Computed values

AuKTe (space group #51), gap: HSE06, wavelength: 589, thickness: 500 by an independent-particle absorption spectrum (r2SCAN+rVV10, shifted to HSE06's gap) => calculated height of the onset of absorption above the band gap 1.07 eV, spread of the onset of absorption between polarisations 0.38 eV
TlKTe₃ (space group #9), gap: own, wavelength: 2000, thickness: 500 by r2SCAN+rVV10 => calculated height of the onset of absorption above the band gap 0.29 eV, calculated Kane energy of the transition across the least direct gap 0.49 eV, spread of the onset of absorption between polarisations 0.13 eV, absorption coefficient at 2000 nm 0.00 per μm, limiting solar efficiency of a film 500 nm thick 24.6 %
NbOBr2 (space group C2), gap: HSE06, wavelength: 473, thickness: 500 by an independent-particle absorption spectrum (r2SCAN+D4, shifted to HSE06's gap) => calculated height of the onset of absorption above the band gap 0.31 eV, absorption coefficient at 473 nm 0.48 per μm, limiting solar efficiency of a film 500 nm thick 12.0 %
beta-tetraphosphorus pentasulfide, gap: HSE06, wavelength: 589, thickness: 500 by an independent-particle absorption spectrum (r2SCAN, shifted to HSE06's gap) => calculated height of the onset of absorption above the band gap 0.03 eV, refractive index at 589 nm 2.46, birefringence at 589 nm 0.243
calcium thiocyanate (Ca(SCN)₂) (space group #113), gap: HSE06, wavelength: 546, thickness: 500 by an independent-particle absorption spectrum (r2SCAN, shifted to HSE06's gap) => calculated height of the onset of absorption above the band gap 0.24 eV, spread of the onset of absorption between polarisations 0.04 eV
Na₅As₂H (space group #99), gap: own, wavelength: 589, thickness: 500 by PBEsol => calculated height of the onset of absorption above the band gap 0.07 eV, calculated Kane energy of the transition across the least direct gap 3.48 eV, refractive index at 589 nm 3.50, birefringence at 589 nm 0.026
Ca2(O2)F2 (space group P-3m1), gap: HSE06, wavelength: 589, thickness: 500 by an independent-particle absorption spectrum (r2SCAN, shifted to HSE06's gap) => calculated height of the onset of absorption above the band gap 0.05 eV, spread of the onset of absorption between polarisations 0.48 eV, absorption coefficient at 589 nm 0.00 per μm, limiting solar efficiency of a film 500 nm thick 0.0 %, refractive index at 589 nm 1.58, birefringence at 589 nm 0.076
LiAsSe2 (space group Cc), gap: own, wavelength: 2000, thickness: 500 by r2SCAN => calculated height of the onset of absorption above the band gap 0.14 eV, calculated Kane energy of the transition across the least direct gap 0.53 eV, spread of the onset of absorption between polarisations 0.31 eV, absorption coefficient at 2000 nm 0.00 per μm, limiting solar efficiency of a film 500 nm thick 25.8 %